Computed values

HISS + transition-state theory with r²SCAN prefactors predicts that H interstitial in low-density amorphous InGaZnO4 (4.75 g/cm³) (model 3 (168 atoms/cell)) (remark: a learned potential made the glass; the activation energy is too high, to judge by measurements) has an E_a of defect diffusion in charge state +1, 100–400 °C of 1.75 eV and a log10 of the Arrhenius prefactor of the diffusivity in cm²/s for charge +1 between 100 and 400 °C of -1.9. r²SCAN + transition-state theory predicts that a-In-Ga-Zn-O (In:Ga:Zn = 1:3:6) containing an H_i defect (model 7 (154 atoms/cell)) (remark: a learned potential made the glass; the activation energy is too high, to judge by measurements) has an E_a of defect diffusion in charge state +1, 100–400 °C of 1.11 eV and a log10 of the Arrhenius prefactor of the diffusivity in cm²/s for charge +1 between 100 and 400 °C of -1.3.